Computed values

bare (0001)-oriented titanium surface, ordered monolayer of the phosphonic acid C12H27O3P (R-PO(OH)2 → RPO3H* + ½ H2, R = dodecyl), 3.85 molecules per nm², 2 per cell | rev-vdW-DF2 (remark: r2SCAN+rVV10's magnetism here may be an artefact; a packing that reacted further is lower, so the layer may not last; without spin, though the layer may be magnetic) | number of gauche bonds in the tails 0 per cell | mean number of bonds to the surface 4 per molecule | mean bond length from the molecule's O to the surface's Ti 2.20 Å
C-doped cubic BN (F-43m) with 1.56% of the B sites substituted (1.3×10²¹ cm⁻³), periodic array of neutral dopants, at the undoped r2SCAN lattice, site symmetry 3m, no spin-orbit coupling | TASK on r²SCAN geometries (remark: not checked against measurements) | calculated mean energy of the majority-spin C p level in the gap (above the valence band edge) 3.56 eV | calculated bottom of the majority-spin C p level in the gap (above the valence band edge) 3.36 eV | calculated top of the majority-spin C p level in the gap (above the valence band edge) 3.64 eV | filling of the majority-spin C p level in the gap 100 % | share on C of the majority-spin C p level in the gap 45 %
AbC/BcA-stacked PtSSe over ZrS2 (S, Pt and Se planes from the bottom up), sites lettered from the bottom, anions in capitals, strained to a common lattice | LDA (remark: not checked against measurements) | calculated band gap 0.7 eV
clean bixbyite-type Y2O3(111), etch step *Y + *OH + HCl(g) → *Y-Cl + H2O(g) (HCl turning OH into H2O; once the site has reacted with 1 HCl), 1.94 nm² cell | RPBE//r²SCAN+rVV10 (remark: not checked against measurements) | adsorption energy before reaction (negative if bound) -0.05 eV | reaction energy (from the separated reactants to the separated products) -0.27 eV | reaction energy (from the separated reactants to the adsorbed products, before desorption) -0.41 eV | desorption energy of the gaseous product 0.15 eV
hydroxylated (-111) surface of monoclinic HfO2 with 2.3 terminal and 2.3 bridging OH groups per nm², adsorbed product of the step Cr(CO)6 → Cr(CO)5* + CO, coverage 0.76 per nm² | r²SCAN on r²SCAN+rVV10 geometries (remark: the product may have lower forms) | shift of the vacuum level by the adsorbate (relative to the adsorbate-free surface) 0.30 eV
clean CoSi2(111) surface with Si–Co–Si trilayer termination, Br atom (in Br3Ti; bonded to Ti) of reacted TiBr4 (split into Br3Ti (on Co and Si) and Br (on Co and Si)), coverage 0.91 per nm² | RPBE ΔSCF on r²SCAN+rVV10 geometries (remark: not checked against measurements; other products may be lower) | core-level Br 3d5/2 binding-energy shift (relative to Br bonded to Ti in gaseous TiBr4, after adding the adsorbate-free surface's work function) -2.73 eV
clean RuO2(110) surface with an adsorbed Pt_6 cluster, lowest flat-lying form | PBEsol (remark: the slab's magnetism may be an artefact) | shortest Pt-Pt distance within the cluster 2.43 Å | shortest distance to a surface O atom 2.07 Å | net Bader charge on the cluster 1.13 e | net Hirshfeld spin moment on the cluster 0.0 μB | adhesion energy against the free cluster frozen in this shape (positive if bound) 9.87 eV
Mo(110) with no preadsorbed species, band of the in-plane vibration of H bonded to three Mo (mixed with the up-and-down vibration of H bonded to three Mo; the higher in wavenumber of 2 such; one mode per cell) at the reacting site before the step Br* + H* → HBr (earlier: HBr dissociates at a bond to H), 1.1 nm² cell | rev-vdW-DF2 (remark: not checked against measurements) | infrared intensity (per cell, field normal to the surface) 0.5 km/mol
amorphous InZnO_x (In/Zn = 1/2), In atom (bonded to 5 O at 2.09 to 2.22 Å) (the higher in coupling of 2 such), defect-free, quenched sample 7 | LAK on r²SCAN geometries (remark: such values missed their lab check, which had only other elements; a learned potential made the glass) | quadrupole coupling C_Q of ¹¹⁵In 198 MHz
NH2/NH-terminated β-Si3N4(0001) (6.0 and 6.0 nm⁻², respectively), reaction N-Zr(NH2)(NMe2)2* + NH3 → N-Zr(NH2)2(NMe2)* + HNMe2 (co-reactant's ligand exchange; following N-H* + Zr(NMe2)4 → N-Zr(NMe2)3* + HNMe2 and then N-Zr(NMe2)3* + NH3 → N-Zr(NH2)(NMe2)2* + HNMe2; the grafted Zr is bonded to one NH and one NH2 of the surface), 1.50 nm² cell | rev-vdW-DF2//r²SCAN+rVV10 (remark: not checked against measurements; includes a rearrangement of the surface) | adsorption energy before reaction (negative if bound) -0.52 eV
(10-14)-oriented MnCl2 surface, reaction Mn(dmpe)* + 2 Cl* → Mn vacancy + MnCl2(dmpe)(g) (dmpe = 1,2-bis(dimethylphosphino)ethane) at a top Mn atom (originally bonded to 5 Cl), 1.58 nm² cell | r²SCAN+rVV10 (remark: not checked against measurements) | desorption energy of the etch product 2.97 eV
alpha-quartz SiO2 (space group P3221), Al on Si's site next to Ga on Si's site, charge -1, spin 1/2, about C1 symmetry, nucleus: O with 1 Si at 1.58 Å and 1 Al at 1.71 Å, 2.71 Å from the atom with the most spin | HSE06 | principal ¹⁷O hyperfine value (smallest in size) -2.04 MHz | principal ¹⁷O hyperfine value (middle in size) -2.26 MHz | principal ¹⁷O hyperfine value (largest in size) -21.4 MHz | core-polarization part of the isotropic ¹⁷O hyperfine coupling 5.06 MHz
Ti_2 cluster on hydroxylated α-Al2O3(0001) with 15.3 bridging OH groups per nm², lowest form found, including any reaction with the surface | PBEsol (remark: the same calculation in r2SCAN+rVV10 missed its lab check; it reacts with the surface, and a lower structure may well be missing) | energy per atom relative to the bulk metal 0.69 eV | binding energy per atom against free atoms (positive if bound) 5.13 eV
elementary step *Al(N(CH3)2)2 → *Al(N(CH3)2) + *N(CH3)2 over the Al–Ru-terminated RuAl (110) facet | rev-vdW-DF2 (remark: this method puts whole depositions too far uphill) | reaction energy (each species adsorbed separately) 0.24 eV
the aqueous cleavage of the Si-Si bond of SiF3-SiH2F (a cluster model of silicon) by OH⁻, 3 further explicit waters, etchant at 1 mol/L, associative path | LC-ωPBE-D3(BJ)/SMD//B3LYP-D4 (remark: this method missed its lab check) | Gibbs energy barrier at 25 °C (largest rise from the reactants or any minimum reached first) 95.7 kJ/mol | log10 of the Eyring rate per bond in s⁻¹ (25 °C, 1 mol/L of etchant) -4.0
SiH4* → SiH3* + H* on F-precovered, Si-terminated tetragonal MoSi2(112) (16.9 F/nm²), 1.24 nm² cell | harmonic transition-state theory on r²SCAN+rVV10//rev-vdW-DF2 (remark: the same calculation in rev-vdW-DF2 missed its lab check on clean surfaces' barriers; the surface itself rearranges; the layer rearranges into a higher form than its reference, and a lower one may exist; the layer has a lower arrangement that the search missed; may include a further rebuilding of the surface) | log10 of the backward rate constant in s⁻¹ (300 °C, per site at unit coverages) 2.9